DFT results

According to r2SCAN+U, the Mo2MgO4 (103) surface (space group Fd-3m) (remark: may be polar) has a surface energy γ of 1.8 J m⁻².

According to r²SCAN, Ce2Fe12P7 (space group P-6) has a shear modulus G of 113 GPa and a tensile modulus of 269 GPa.